Computed values

* InGa₂Al₅P₈ (space group Pm), boron substitutional on aluminum (site 3 of 5), 1 in 10: HLE16 calculated widest gap near the Fermi level 2.035 eV, calculated gap between filled and empty levels 2.035 eV